First-principles data

According to AMSET (on r²SCAN's bands), CeTeO5 (C2/c) has a μ_n (photodiode) of 0.6 cm²/(V s) and a μ_p in the photodiode of 8.7 cm²/(V s). According to AMSET (on r²SCAN's bands), defect chalcopyrite cadmium aluminum sulfide (I-4) has a μ_n (photodiode) of 95.2 cm²/(V s) and a μ_p in the photodiode of 2.6 cm²/(V s). At the AMSET (on r²SCAN+U's bands) level, Cu2MgO4 (I41/amd) shows a μ_n (photodiode) of 20.0 cm²/(V s) and a μ_p in the photodiode of 4.6 cm²/(V s). According to AMSET (on r²SCAN's bands), Cs2Se (dicesium selenide) (Pnma) has a μ_n (photodiode) of 24.9 cm²/(V s) and a μ_p in the photodiode of 1.0 cm²/(V s). At the AMSET (on HSE06's bands) level, Sc4C3 (I-43d) shows a μ_n (photodiode) of 244.0 cm²/(V s) and a μ_p in the photodiode of 736.9 cm²/(V s). According to AMSET (on r²SCAN's bands), Ho2S3 (diholmium trisulfide) (Pnma) has a μ_n (photodiode) of 69.1 cm²/(V s) and a μ_p in the photodiode of 28.7 cm²/(V s). According to a device simulation on DFT inputs, kesterite SnZnAg2Te4 (wavelength: 840, thickness: 500, diameter: 5, bias: 0, gap: HSE06, bands: semilocal, electron mobility: 2000, hole mobility: 100) (remark: with an input set by hand) has a μ_n (photodiode) of 2000.0 cm²/(V s) and a μ_p in the photodiode of 100.0 cm²/(V s). According to AMSET (on r²SCAN's bands), Sc2Ba3O5I2 (I4/mmm) has a μ_n (photodiode) of 17.7 cm²/(V s) and a μ_p in the photodiode of 10.4 cm²/(V s). According to AMSET (on r²SCAN's bands), BaAgBiSe3 (P21/m) has a μ_n (photodiode) of 28.4 cm²/(V s) and a μ_p in the photodiode of 4.1 cm²/(V s). At the AMSET (on r²SCAN's bands) level, ZnCu2SiSe2S2 (C2) shows a μ_n (photodiode) of 386.1 cm²/(V s) and a μ_p in the photodiode of 37.8 cm²/(V s). At the AMSET (on r²SCAN's bands) level, ZrP2Se6 (R3) shows a μ_n (photodiode) of 10.1 cm²/(V s) and a μ_p in the photodiode of 11.8 cm²/(V s). According to AMSET (on r²SCAN's bands), TeO3 (R-3c) (wavelength: 193, thickness: 2000, diameter: 80, bias: 5, gap: HSE06, bands: semilocal) has a μ_n (photodiode) of 70.5 cm²/(V s) and a μ_p in the photodiode of 6.0 cm²/(V s). At the AMSET (on r²SCAN's bands) level, ZnMgS2 (Pna21) (wavelength: 355, thickness: 2000, diameter: 80, bias: 5, gap: HSE06, bands: semilocal) shows a μ_n (photodiode) of 179.0 cm²/(V s) and a μ_p in the photodiode of 8.9 cm²/(V s). At the AMSET (on HSE06's bands) level, CuSbTe2 (copper antimony ditelluride) (Pnma) (wavelength: 940, thickness: 800, diameter: 10, bias: 2.8, gap: HSE06, bands: hse06) shows a μ_n (photodiode) of 123.5 cm²/(V s) and a μ_p in the photodiode of 28.1 cm²/(V s). At the AMSET (on r²SCAN's bands) level, TaCa5N5 (Pbcm) shows a μ_n (photodiode) of 76.8 cm²/(V s) and a μ_p in the photodiode of 2.1 cm²/(V s). According to AMSET (on HSE06's bands), BaTe3 (barium tritelluride) (P-421m) (wavelength: 980, thickness: 1500, diameter: 20, bias: 2, gap: HSE06, bands: hse06, hole mobility: 40) (remark: with an input set by hand) has a μ_n (photodiode) of 27.8 cm²/(V s). According to AMSET (on r²SCAN's bands), HfRb2S4 (Pbca) has a μ_n (photodiode) of 1.3 cm²/(V s) and a μ_p in the photodiode of 5.0 cm²/(V s). According to AMSET (on r²SCAN's bands), Al3BC3 (P63/mmc) has a μ_n (photodiode) of 124.7 cm²/(V s) and a μ_p in the photodiode of 46.6 cm²/(V s). According to AMSET (on HSE06's bands), GaZn2CuTe4 (I-42m) has a μ_n (photodiode) of 555.5 cm²/(V s) and a μ_p in the photodiode of 141.2 cm²/(V s). At the AMSET (on r²SCAN's bands) level, Cs2ZrB2O6 (R-3m) shows a μ_n (photodiode) of 8.3 cm²/(V s) and a μ_p in the photodiode of 4.2 cm²/(V s). At the AMSET (on r²SCAN's bands) level, low quartz (silicon(IV) oxide) shows a μ_n (photodiode) of 156.8 cm²/(V s) and a μ_p in the photodiode of 7.5 cm²/(V s). At the AMSET (on r²SCAN's bands) level, Bi2GeO5 (Cmc21) (wavelength: 193, thickness: 2000, diameter: 50, bias: 3, gap: HSE06, bands: semilocal, hole mobility: 15) (remark: with an input set by hand) shows a μ_n (photodiode) of 18.8 cm²/(V s). At the AMSET (on r²SCAN's bands) level, ZnHfN2 (P3m1) shows a μ_n (photodiode) of 45.7 cm²/(V s) and a μ_p in the photodiode of 111.9 cm²/(V s). At the AMSET (on r²SCAN's bands) level, Aurivillius-phase W2Bi2O9 (Pbcn) shows a μ_n (photodiode) of 11.8 cm²/(V s) and a μ_p in the photodiode of 2.3 cm²/(V s). According to AMSET (on HSE06's bands), orthorhombic Ca2Si (Pnma) has a μ_n (photodiode) of 202.2 cm²/(V s) and a μ_p in the photodiode of 76.8 cm²/(V s). According to AMSET (on r²SCAN's bands), WZr3N6 (Cmc21) has a μ_n (photodiode) of 54.9 cm²/(V s) and a μ_p in the photodiode of 20.3 cm²/(V s). At the AMSET (on r²SCAN's bands) level, Cd2Rb2Si2O7 (P-31m) shows a μ_n (photodiode) of 48.5 cm²/(V s) and a μ_p in the photodiode of 3.5 cm²/(V s). According to AMSET (on r²SCAN's bands), RhSbS (P213) has a μ_n (photodiode) of 29.8 cm²/(V s) and a μ_p in the photodiode of 263.9 cm²/(V s). According to AMSET (on r²SCAN's bands), Zn2BaO3 (Cmc21) (wavelength: 193, thickness: 2000, diameter: 80, bias: 5, gap: HSE06, bands: semilocal) has a μ_n (photodiode) of 67.4 cm²/(V s) and a μ_p in the photodiode of 2.9 cm²/(V s). According to AMSET (on r²SCAN's bands), BaGeTeO6 (P312) (wavelength: 355, thickness: 2000, diameter: 50, bias: 3, gap: HSE06, bands: semilocal) has a μ_n (photodiode) of 25.2 cm²/(V s) and a μ_p in the photodiode of 1.6 cm²/(V s). According to AMSET (on r²SCAN's bands), Bi2CaSe4 (R-3m) has a μ_n (photodiode) of 59.2 cm²/(V s) and a μ_p in the photodiode of 7.1 cm²/(V s). At the AMSET (on r²SCAN's bands) level, Sr2BaO3 (Immm) (wavelength: 248, thickness: 2000, diameter: 80, bias: 5, gap: HSE06, bands: semilocal) shows a μ_n (photodiode) of 28.5 cm²/(V s) and a μ_p in the photodiode of 6.3 cm²/(V s).